- single Co adatom on the Cu(111) surface whose outermost layer is one-quarter Zr: r2SCAN+rVV10 (remark: the adatom is metastable, as it's lower once it enters or rearranges the surface; functionals disagree on its spin; the added element's arrangement is assumed) shortest adatom–Cu bond length at the global-minimum site 2.40 Å, zad − z_top(clean) at the lowest-energy site 1.18 Å, Bader partial charge at the energetically preferred site -0.33 e, size of the adatom's Hirshfeld spin moment at its lowest-energy binding site 2.04 Bohr magnetons